Simulation summary

crystal; space group; method; remark; alloy formation enthalpy from the I-42d parent compounds In2AsSb and In2PSb [meV per atom]
In4AsPSb2; I-4, No. 82; PBEsol+D3(BJ); doubtful: it includes the strain energy of another functional's geometry; 0.548